Calculated properties

At the r²SCAN with spin–orbit coupling level, holes in the valence band of Cu$_{3}$GaAl$_{2}$Se$_{6}$ (C2, monoclinic) (remark: The undoped crystal's own electrons and holes change the coefficient by 10 μV/K or more up to 10¹⁸ per cm³ at 900 K, and the second set's often at heavier doping and lower temperature too. Those values hang on the gap, and on giving electrons and holes the same relaxation time. r2SCAN usually makes a gap too narrow. HSE06 gives these bands a gap of 1.87 eV) shows a maximum S²σ/τ at 300 K for abs(S) ≥ 100 μV/K of 11 ×10¹⁰ W/(m K² s).
At the r²SCAN with spin–orbit coupling level, holes in the valence band of Bi$_{3}$O$_{2}$Se$_{3}$ (I4/mmm, tetragonal) (remark: The undoped crystal's own electrons and holes change the coefficient by 10 μV/K or more up to 10¹⁹ per cm³ at 300 K, up to 10²⁰ at 600 K and up to 10²⁰ at 900 K, and the second set's often at heavier doping and lower temperature too. Those values, of which some even have their sign reversed, hang on the gap, and on giving electrons and holes the same relaxation time. r2SCAN usually makes a gap too narrow) shows a maximum PF/τ at 300 K of 15 ×10¹⁰ W/(m K² s), a maximum PF/τ at 600 K of 31 ×10¹⁰ W/(m K² s) and a maximum PF/τ at 900 K of 41 ×10¹⁰ W/(m K² s).
According to r²SCAN with spin–orbit coupling, mobile electrons in Y$_{3}$CuGeS$_{7}$ (P6$_{3}$, hexagonal) has a maximum S²σ/τ at 300 K for abs(S) ≥ 100 μV/K of 13 ×10¹⁰ W/(m K² s).
According to HSE06 with spin–orbit coupling, mobile electrons in Sr$_{4}$MgSi$_{2}$N$_{6}$ (Fddd, orthorhombic) has a maximum PF/τ at 300 K of 5.2 ×10¹⁰ W/(m K² s).
At the r²SCAN with spin–orbit coupling level, holes in the valence band of BaCa$_{2}$S$_{3}$ (P-3m1, trigonal) shows a maximum PF/τ at 300 K of 9.6 ×10¹⁰ W/(m K² s), a maximum PF/τ at 600 K of 27 ×10¹⁰ W/(m K² s) and a maximum PF/τ at 900 K of 45 ×10¹⁰ W/(m K² s).
At the r²SCAN with spin–orbit coupling level, mobile electrons in BiSb$_{3}$Te$_{6}$ (R3m, rhombohedral) (remark: The undoped crystal's own electrons and holes change the coefficient by 10 μV/K or more up to 10¹⁹ per cm³ at 300 K, up to 10¹⁹ at 600 K and up to 10²⁰ at 900 K, and the second set's often at heavier doping and lower temperature too. Those values, of which some even have their sign reversed, hang on the gap, and on giving electrons and holes the same relaxation time. r2SCAN usually makes a gap too narrow. HSE06 gives these bands a gap of 0.13 eV) shows a maximum PF/τ at 300 K of 5.2 ×10¹⁰ W/(m K² s), a maximum PF/τ at 600 K of 20 ×10¹⁰ W/(m K² s) and a maximum PF/τ at 900 K of 36 ×10¹⁰ W/(m K² s).
According to HSE06 with spin–orbit coupling, electrons in 8H-SiC (P63mc) has a maximum PF/τ at 300 K of 9.2 ×10¹⁰ W/(m K² s), a maximum PF/τ at 600 K of 29 ×10¹⁰ W/(m K² s) and a maximum PF/τ at 900 K of 49 ×10¹⁰ W/(m K² s).
At the r²SCAN with spin–orbit coupling level, mobile electrons in thorium pyrophosphate (Pa-3, cubic) (remark: The electrons are so heavy that they may hop rather than move in bands, which the calculation assumes) shows a maximum PF/τ at 300 K of 0.21 ×10¹⁰ W/(m K² s) and a maximum PF/τ at 600 K of 0.30 ×10¹⁰ W/(m K² s).